amorphous SiO2 with 4.1×10¹⁴ OH/cm², reaction O-H* + Ru(tmm)(CO)3 → O-Ru(CO)3(tmm·H)* (Ru(tmm)(CO)3 = tricarbonyl(trimethylenemethane)ruthenium) at a full inhibitor layer of (tert-butyl)(dimethylamino)dimethylsilane (bound by SiMe2(tBu)(NMe2) + H* → SiC6H15* + C2H7N; 2.1 per nm²), less one molecule per cell,, 1.45 nm² supercell by HSE06-D3(BJ)//r2SCAN+rVV10 (remark: not checked against measurements; one patch of a glass that a learned potential made; the slab has a lower form) → ΔE_r for forming the adsorbed products from the non-interacting reactants -0.37 eV
the gas-phase reaction ZnCl(OiPr) → ZnCl(OH) + propene by ωB97M-V//PBE0-D3(BJ) (remark: not checked against measurements) → enthalpy change of the reaction at 298 K 56.5 kJ/mol, Gibbs energy change on reaction at 298 K and 1 bar 5 kJ/mol, Gibbs energy change on reaction at 500 K and 1 bar -31 kJ/mol, Gibbs energy change on reaction at 700 K and 1 bar -68 kJ/mol
rutile TiO2 with 1 Mg for Ti and 1 O vacancy in 8 formula units, lowest arrangement found, (101) film clamped to the lattice of MoO2, space group P1, the ideal rutile cell's axes by DFT (PBEsol) (remark: the same calculation in r2SCAN+rVV10 missed its lab check; for one orientation of the dopants; the cell is polar, so this may be a frozen ferroelectric's response; r2SCAN+rVV10 missed a lab check of how strain shifts anatase's soft mode; undoped rutile TiO2 comes out much too soft) → soft-mode frequency (E ∥ a) 70 cm⁻¹, ω_soft (E ∥ b) 90 cm⁻¹, soft-mode wavenumber along c 70 cm⁻¹, relative weight of the soft mode in the phonon part of the permittivity (E ∥ a) 0.42, b-axis soft-mode contribution normalized to the b-axis ionic dielectric constant 0.23, relative weight of the soft mode in the phonon part of the permittivity (E ∥ c) 0.38
monoclinic HfO2 [No. 14], Tc at the Hf position, net spin 1 μB at charge +2 and 2 μB at charge +1 by DD-r2SCAN (remark: such values missed their lab check) → ΔE_rel at q = +2, initial geometry q = +1 0.94 eV, Huang–Rhys S of the final charge state +2 after a vertical transition at the geometry of charge state +1 23, effective phonon energy ħΩ in charge state +2, along the +2/+1 configuration coordinate 34 meV, ΔE_rel at q = +1, initial geometry q = +2 1.03 eV, Huang–Rhys S of the final charge state +1 after a vertical transition at the geometry of charge state +2 26, effective phonon energy ħΩ in charge state +1, along the +2/+1 configuration coordinate 34 meV
bare, unpassivated (110) NiAl, surface Ni atom (bonded to 6 Al and 4 Ni, and to 2 C of the adsorbate; 0.1 Å above the adsorbate-free surface's top heavy atom; one of 2 alike) beside intact adsorbed CpH, coverage 1.08 × 10¹⁴ cm⁻² by PBEsol ΔSCF on r2SCAN+rVV10 geometries (remark: its lab check passed, but had no case like this) → binding energy E_b of the nickel 2p3/2 level with respect to the Fermi energy after calibration to one experimental line 852.99 eV, Ni 2p3/2 binding energy shift relative to the substrate peak 0.12 eV
α-Al2O3 [R-3c], C on O's site, charge +3, spin 1/2, about C1 symmetry, nucleus: C with 2 O at 1.41 to 1.43 Å and 2 Al at 2.16 to 2.18 Å, part of the defect and with the most spin by DD-PBE0 on HSE06 geometries → ¹³C Fermi contact term a 125 MHz, ¹³C anisotropic hyperfine parameter b (A∥ = a + 2b) 73.1 MHz, spin density integrated over the atom's Voronoi cell 0.627 electrons
Al3Lu [Pm-3m], interstitial Cl by r2SCAN meta-GGA (remark: a host atom left its site as it relaxed) → point-defect relaxation volume from a 216-site supercell calculation 32.6 Å3, d_min(defect–Al) 2.76 Å
polar orthorhombic (Pca21) HfO2 with Ba on 3.12% of the cation sites and compensating vacancies on 1.56% of the O sites, (001) film, 0% biaxial strain, Hf31BaO63 SQS cell, single domain, axis 1 = long axis, axis 3 ∥ P (fluorite reference) by r2SCAN meta-GGA (remark: not checked against measurements) → elastic constant C11 363 GPa, elastic constant C22 378 GPa, elastic constant C33 383 GPa, elastic constant C23 122 GPa, elastic constant C13 104 GPa, elastic constant C12 133 GPa
freestanding 2H-WSe2 (monolayer, 2% biaxial compressive strain) with one Se interstitial inside the sheet by dielectric-dependent range-separated hybrid r2SCAN → q at E_F = E_VBM + E_g/2 0.00 e, maximum stable defect charge q_max 2 e, lowest accessible stable charge state q -1 e
Ta(NMe2)5 adsorbed on Si(100)-(2×1), with one NH2 and one H on each dimer, and every NH2 on the same side of the row, molecularly adsorbed at 0.85 per nm² by r2SCAN+rVV10 → total Bader charge summed over the adsorbate atoms, net of nuclear charge -0.01 e, change in vacuum level on adsorption -0.17 eV
vacant O site in amorphous InGaZnO4 (270 K/ps quench), mean over samples, E_F = E_c, versus ½O2 by HISS (remark: a learned potential made the glass; not checked against measurements) → minimum formation energy among the sites for charge +2 3.02 eV, minimum formation energy among the sites for charge 0 2.69 eV
ligand exchange between [WO(O2)2(OH)(H2O)]⁻ and H2O2 yielding [WO(HO2)(O2)2(H2O)]⁻ and H2O in aqueous solution, ligand, in any protonation state: peroxide by PBE0-D3(BJ)/SMD//B3LYP-D4 with 12 explicit outer waters (remark: not checked against measurements, and ωB97M-V/SMD's mean absolute error on binding constants is 1.8 log units) → common logarithm of the reaction equilibrium constant at 25 °C -0.8
isolated neutral Mn–Nb atom pair, lowest-energy state found, with respect to the isolated atoms by scalar-relativistic Hartree-Fock (remark: not checked against measurements) → interatomic potential at 0.25 Å 10475.0 eV, interatomic potential at 0.3 Å 6905.8 eV, interatomic potential at 0.35 Å 4595.2 eV, interatomic potential at 0.4 Å 3199.1 eV, interatomic potential at 0.45 Å 2298.7 eV, interatomic potential at 0.5 Å 1681.4 eV
interstitial H near the interface of SiO2 on Si(111), 2.5 Å into the Si from interface 2, bonded to 2 Si at charge +1, bonded to 1 Si at charge -1 by HSE06 hybrid DFT (remark: one site in one model; a metastable level; this method missed its lab check) → E(+1/0) − E_V, with E_V of Si 0.93 eV, depth of the (+1/0) transition level below the Si conduction band edge 0.19 eV, E(+1/0) − E_V, with E_V of amorphous SiO2 4.58 eV, CTL (+1/0) depth below the a-SiO2 CBM 2.89 eV, E(0/-1) − E_V, with E_V of Si 0.62 eV, depth of the (0/-1) transition level below the Si conduction band edge 0.51 eV
heavily aluminum-doped GaAs (F-43m, 1.4×10²¹ dopant atoms/cm³ on 6.25% of the gallium sites), periodic dopants in charge state q = 0, undoped lattice parameters from r2SCAN, w/o SOC by r2SCAN meta-GGA (remark: not checked against measurements) → conduction band velocity normalized to the undoped band's at the level one electron per dopant would reach (corrected for the dopant array's band folding) 0.99, unfolded CB spectral weight at E_F assuming 1 e⁻ per dopant 98 %, Al character of the conduction band at the Fermi level corresponding to one electron per dopant 1.9 %, replaced-atom character of the undoped conduction band at the energy corresponding to a filling of one electron per dopant 3.9 %
cubic boron arsenide [F-43m, No. 216], point defect V(B), μ_tot(q = -2) = 1 μB, μ_tot(q = -3) = 0 μB by HISS (remark: such values missed their lab check) → vertical PL energy, conduction band electron captured by the defect at q = -2 0.26 eV, vertical absorption energy for exciting an electron from the defect at charge -3 to the conduction band 0.53 eV, vertical photoluminescence energy for hole capture at charge -3 1.62 eV, vertical photoionisation energy for hole release from charge state -2 1.89 eV
antipolar o-Hf0.5Zr0.5O2 (Pbca) with 12.5% of cation sites occupied by In and 12.5% by Nb, σ = 0, single SQS configuration, Hf12Zr12In4Nb4O64 by r2SCAN+rVV10 → ECN of In 6.8, average first-shell bond length of In 2.202 Å, ECN of Hf 6.8, average first-shell bond length of Hf 2.134 Å, ECN of Zr 6.8, average first-shell bond length of Zr 2.145 Å
Ru(0001) (clean surface), reaction [C2H3N3]* + Ru(tmm)(CO)3 → [C2H3N3]Ru(tmm)(CO)2* + CO (Ru(tmm)(CO)3 = tricarbonyl(trimethylenemethane)ruthenium) at a full inhibitor layer of 1,2,4-triazole (bound by triazole → C2H3N3*; 3.8 per nm²), 1.57 nm² supercell, gas pressure 10 Pa by transition-state theory on r2SCAN+rVV10 (remark: not checked against measurements; from a constrained structure, not a true saddle; the separated products may be too high; with estimated vibrations) → log10(net TOF / s⁻¹) at 150 °C, without competing reactions -11.7, log10(net TOF / s⁻¹) at 250 °C, without competing reactions -9.7, log10(net TOF / s⁻¹) at 350 °C, without competing reactions -8.3
monoclinic (P21/c) ZrO2 with Y on 9.38% of the cation sites and V on 9.38% of the cation sites, stress-free, one quasi-random Zr26Y3V3O64 cell by DFT-LDA (remark: not checked against measurements) → shortest edge length of the pseudo-cubic unit cell 5.078 Å, middle pseudocubic lattice parameter 5.147 Å, longest pseudocubic lattice constant 5.288 Å
adsorbed cyclo[C(CH2CH3)(SiCl2)CHCHCHCH] on the Ni-terminated δ-Ni2Si(100) surface (axes b < a < c) by optB88-vdW//rev-vdW-DF2 (remark: the same calculation in rev-vdW-DF2 missed its lab check) → formation energy referenced to gas-phase CH4, SiH4, HCl and H2 2.64 eV
monoclinic HfO2(010) sandwiched between TiN(001) electrodes with an excess of 7.5 O atoms/nm², O atom (bonded to 3 Hf at 2.07 to 2.23 Å and 1 La at 2.30 Å; bonded to the added La; 4.8 Å into the monoclinic HfO2(010) from the electrode's outer plane) at La on Hf's site (3.0 Å into the monoclinic HfO2(010) from the electrode's outer plane) in a stack by r2SCAN meta-GGA (remark: one small model of the interface; includes a wider rearrangement of the stack) → topological (Bader) charge of O in the ground state -1.33 e, number of screening electrons drawn onto the core-hole atom in states within roughly 1 eV of the Fermi energy 0.00
Cl on O's site in amorphous In2O3, at an O site originally bonded to In at 2.05 Å, In at 2.11 Å, In at 2.20 Å, In at 2.23 Å, Fermi level at the conduction band minimum, against ½Cl2 and ½O2 by HSE06 (relaxed in HSE06) (remark: a learned potential made the glass; not checked against measurements; one site in one model) → E_form, charge state +1 2.06 eV
the aqueous cleavage of the Si-N bond of Si(NH2)3-NHBH2 (a cluster model of SiBN) by F⁻, 3 further explicit waters, etchant at 1 mol/L, associative path by DLPNO-CCSD(T)/CBS//B3LYP-D4 plus ωB97M-V/SMD solvation (remark: this method missed its lab check; ωB97M-V's Si-N barriers are far below those from measured etch rates) → activation free energy at 25 °C (largest rise from the reactants or any earlier minimum) 119.8 kJ/mol, log10 of the reaction rate per bond in 1/s from the Eyring equation at 25 °C with 1 M etchant -8.2
amorphous oxide with a metal composition of In:Ga:Zn = 10:1:1, O atom (bonded to 2 In and 1 Ga; 2.73 Å from the defect) at interstitial H (charge -1; as H on metal; nearest metals In at 2.0 Å, In at 2.0 Å, In at 2.5 Å, In at 3.0 Å and Zn at 3.1 Å) by LAK on r2SCAN geometries (remark: such values missed their lab check; a learned potential made the glass; usually not the lowest form at this charge) → oxygen-17 quadrupolar coupling C_Q 4.42 MHz